Calculated properties

rev-vdW-DF2 run on atomic C on the Ru(10-10) surface, 1.4 C atoms/nm², most stable site (remark: this method missed its lab check on pure metals) finished: chemisorption energy of C for μ_C = E(CH₄) − 2 E(H₂) (gas-phase references, negative if exothermic) = 1.44 eV
transition-state theory on r2SCAN+rVV10 run on otherwise H-covered Si(001)-2×1, reaction SiHCl3(g) → SiCl3* + H* (dissociative adsorption) at the two atoms of one dimer (bare Si and bare Si), 2.36 nm² cell (remark: this method missed its lab check on barriers) finished: log10 of the rate constant in s⁻¹ from the adsorbed state at 800 °C = 10.5, log10 of the rate constant in s⁻¹ from the adsorbed state at 1000 °C = 10.7
r2SCAN + harmonic transition-state theory run on additional H atom in a-TaN, average over structural realizations, tunnelling omitted (remark: not checked against measurements; for H in metallic glasses such barriers are mostly above the measured ones; a learned potential made the glass; may be off by several orders of magnitude) finished: log₁₀(D/m² s⁻¹) at 25 °C = -28.2, log₁₀(D/m² s⁻¹) at 100 °C = -23.8, log₁₀(D/m² s⁻¹) at 400 °C = -15.9
ωB97M-V without VV10//ωB97X-D3(BJ) run on gaseous WO(NH2)2, name: diamidooxotungsten (remark: not checked against measurements) finished: mean electronic polarisability at zero frequency = 10.1 Å3
harmonic transition-state theory on r2SCAN+rVV10//rev-vdW-DF2 run on H atom transfer from adsorbed CH₃C(CH₂)OH to the Si-terminated CoSi₂(111) surface, leaving CH₃C(CH)OH* (remark: the same calculation in rev-vdW-DF2 missed its lab check on barriers) finished: log10(k_1/s⁻¹), forward step, T = 200 °C = 9.5, log10(k_1/s⁻¹), forward step, T = 300 °C = 10.0, log10(k_1/s⁻¹), forward step, T = 400 °C = 10.4, base-10 logarithm of the per-site reverse rate constant in s⁻¹ at 300 °C and unit coverages = 6.1, log10 of the reactive uptake coefficient per gas-surface collision at T = 300 °C = 0.0
rev-vdW-DF2 run on the reaction NbCl5(g) + 2 SiCl4(g) + 13/2 H2(g) → NbSi2(s) + 13 HCl(g) (remark: this method missed its lab check, putting depositions too far uphill) finished: ΔE_elec of reaction = 7.81 eV, ΔG_rxn (200 °C, each gas at 1 bar) = 5.20 eV, ΔG_rxn (300 °C, each gas at 1 bar) = 4.65 eV, ΔG_rxn (400 °C, each gas at 1 bar) = 4.11 eV
r2SCAN+rVV10 run on HCl-adsorbed β-Ga₂O₃(010) (rearranged, initially clean, 7.3 molecules/nm²), surface area of 1.37 nm² per cell (remark: a rebuilt layer, which a real surface needn't reach; from a provisional projection) finished: pre-modification mean ICOHP of the back bonds to O that survive, at surface Ga that becomes bonded to 1 added Cl = -4.73 eV, average Ga-O back-bond ICOHP after surface modification (unbroken bonds, surface Ga with 1 added Cl) = -5.19 eV
B3LYP-D4/C-PCM with 12 explicit outer waters run on aqueous [Ni(NO3)3(H2O)3]⁻, octahedral, triplet, ligand bound by 3 O; ligand, in any protonation state: nitrate finished: average distance between Ni and the ligand's coordinating O = 2.111 Å, average Ni–O distance to the coordinated water molecules = 2.066 Å, count of donated hydrogen bonds to outer-sphere water = 3, number of H-bonds accepted by the solute from the outer waters = 7
r2SCAN+rVV10 run on 3-atom Bi cluster on bare NiSi(010), in the setting Pnma, whose b is the shortest axis, lowest-energy structure found, surface reactions included (remark: this method missed its lab check; may include a change of the surface itself; it reacts with the surface, and a lower structure may well be missing; the thin slab distorts; the surface is metastable, as it has a lower form) finished: E_b = [n E_adatom/slab − E_cluster/slab − (n − 1) E_slab]/n = -0.01 eV, per-atom atomisation energy of the adsorbed cluster into gas-phase atoms, leaving the clean slab = 3.45 eV
RPBE ΔSCF on r2SCAN+rVV10 geometries run on clean Ir(111) surface, C atom (bonded to 3 H and Pt; C-Pt 2.03 Å; one of 2 alike) of intact adsorbed Pt(MeCp)Me3, θ = 0.98 nm⁻² (remark: not checked against measurements; a charge-transfer final state, so the main line may lie higher) finished: C 1s binding energy shift relative to C bonded to 3 H and Pt in gas-phase MeCpPtMe3, with the work function of the adsorbate-free surface added = 0.42 eV
HSE06 on r2SCAN+rVV10 geometries run on free-standing (01-11) film of 6 cation layers cut from hexagonal (P-3m1) La2O3, indexing cell 3.9 × 3.9 × 6.1 Å, biaxial strain: -2%, adsorbates: none (remark: this method missed its lab check; the k-mesh can miss a band edge) finished: ionization energy (IE) from the bulk VBM to the mean vacuum level of the two faces = 6.00 eV
ωB97M-V/SMD//B3LYP-D4 with no outer waters run on [Ga(C₃H₄N₂)(H₂O)₅]³⁺ complex in water, octahedral, singlet, ligand bound by 1 ring N, protonated at ring N; ligand, in any protonation state: pyrazole finished: WBI(Ga–N_ring) = 0.50, min. Ga–O(aqua) Wiberg bond order (WBO) = 0.38, greatest Ga–O_w Wiberg index among the water ligands = 0.40